HSE06 gives a defect pair of Lu at the Hf position and Nb at the Hf position in baddeleyite-type hafnium dioxide (charge +1, spin 1/2, about C1 symmetry, nucleus: Hf with 7 O at 2.03 to 2.29 Å, 2.14 Å from the atom with the most spin) an integrated spin magnetization in the atom's Voronoi volume of -0.014 electrons, a PAW-sphere s spin population of the atom of -0.001 electrons, a p-orbital spin population in the atom's PAW sphere of -0.001 electrons and a d-projected spin magnetization within the atom's PAW sphere of -0.014 electrons.
r2SCAN on HSE06 geometries predicts that S on C's site next to interstitial F in 4H-SiC (P63mc) (4H polytype, charge 0, spin 1/2, on the hexagonal site of C, about Cs symmetry, nucleus: F with 3 Si at 1.88 to 1.95 Å, part of the defect, 4.38 Å from the atom with the most spin) (remark: probably depends on the cell's size) has an integrated spin magnetization in the atom's Voronoi volume of 0.004 electrons.
PBEsol on HSE06 geometries predicts that a defect pair of Au on a lattice site and a Fe interstitial in elemental silicon (Si) (charge +1, spin 1, about Cs symmetry, nucleus: Si with 4 Si at 2.34 to 2.40 Å and 1 Fe at 2.57 Å, 2.57 Å from the atom with the most spin) (remark: another electronic state than HSE06's; may be spin-contaminated) has an integrated spin magnetization in the atom's Voronoi volume of 0.039 electrons.
r2SCAN on HSE06 geometries gives Ni at the Si position in zinc-blende Si$_{0.5}$Ge$_{0.5}$ (an ordered alloy, charge +1, spin 1/2, about C3v symmetry, nucleus: Ge with 4 Si at 2.40 Å, 6.04 Å from the atom with the most spin, mean of 3 alike) (remark: sensitive to the k-mesh) an integrated spin magnetization in the atom's Voronoi volume of 0.023 electrons.
DD-PBE0 on HSE06 geometries gives Cr at the Ga position in gallium monophosphide (GaP) (charge 0, spin 3/2, about C3v symmetry, nucleus: P with 4 Ga at 2.36 to 2.37 Å, 5.93 Å from the atom with the most spin, mean of 6 alike) an integrated spin magnetization in the atom's Voronoi volume of -0.010 electrons.
HSE06 gives Ru at the Zr position in monoclinic zirconium oxide (P2$_{1}$/c, monoclinic) (charge -1, spin 1/2, about C1 symmetry, nucleus: Zr with 7 O at 2.05 to 2.27 Å, 3.17 Å from the atom with the most spin) an integrated spin magnetization in the atom's Voronoi volume of 0.001 electrons and a PAW-sphere s spin population of the atom of 0.002 electrons.
r2SCAN on HSE06 geometries gives a defect pair of Y at the La position and an O vacancy defect in hexagonal lanthanum(III) oxide (charge -1, spin 1/2, on the O site with 6 La at a mean 2.73 Å, about C1 symmetry, nucleus: La with 7 O at 2.31 to 2.76 Å, 3.96 Å from the atom with the most spin) (remark: this charge is never the stable one; the defect's images may have set the spin's place) an integrated spin magnetization in the atom's Voronoi volume of 0.007 electrons.
r2SCAN on HSE06 geometries gives a defect pair of Y at the Hf position and a H interstitial in zircon-type hafnium(IV) silicate (charge +1, spin 1/2, about C1 symmetry, nucleus: O with 1 Si at 1.60 Å and 2 Hf at 2.12 to 2.26 Å, 2.63 Å from the atom with the most spin) an integrated spin magnetization in the atom's Voronoi volume of 0.053 electrons.
HSE06 gives Ta at the Hf position in ordered Hf$_{0.5}$Zr$_{0.5}$O$_{2}$ (Pc, monoclinic) (polar orthorhombic phase, Hf and Zr in alternate (001) planes, charge -1, spin 1, about C1 symmetry, nucleus: Hf with 7 O at 2.05 to 2.27 Å, 3.53 Å from the atom with the most spin) an integrated spin magnetization in the atom's Voronoi volume of 0.006 electrons and a d-projected spin magnetization within the atom's PAW sphere of 0.005 electrons.
r2SCAN on HSE06 geometries gives the C–vacancy pair in germanium (Ge) (at the measured lattice, charge -2, spin 1, about Cs symmetry, nucleus: Ge with 4 Ge at 2.46 to 2.52 Å, 4.87 Å from the atom with the most spin, mean of 2 alike) an integrated spin magnetization in the atom's Voronoi volume of 0.070 electrons.
DD-PBE0 on HSE06 geometries predicts that Al at the Si position in tetragonal zirconium(IV) silicate (ZrSiO$_{4}$) (I4$_{1}$/amd, tetragonal) (charge 0, spin 1/2, about Cs symmetry, nucleus: Al with 4 O at 1.70 to 1.82 Å, part of the defect, 1.82 Å from the atom with the most spin) (remark: a lower, rearranged state exists) has an integrated spin magnetization in the atom's Voronoi volume of -0.005 electrons.
HSE06 predicts that Sc on Ga's site next to Zn on Ga's site in wurtzite GaN (P63mc) (charge 0, spin 1/2, about Cs symmetry, nucleus: Ga with 4 N at 1.94 to 1.95 Å, 4.43 Å from the atom with the most spin, mean of 2 alike) has an integrated spin magnetization in the atom's Voronoi volume of 0.000 electrons, a PAW-sphere s spin population of the atom of -0.001 electrons and a d-projected spin magnetization within the atom's PAW sphere of 0.001 electrons.
HSE06 gives a defect pair of C at the Al position and Zr at the Al position in alpha-aluminium oxide (charge +1, spin 1/2, about C3 symmetry, nucleus: Al with 6 O at 1.77 to 2.21 Å, 3.0 Å from the atom with the most spin, mean of 3 alike) (remark: this charge is never the stable one) an integrated spin magnetization in the atom's Voronoi volume of 0.003 electrons, a PAW-sphere s spin population of the atom of 0.001 electrons and a p-orbital spin population in the atom's PAW sphere of 0.001 electrons.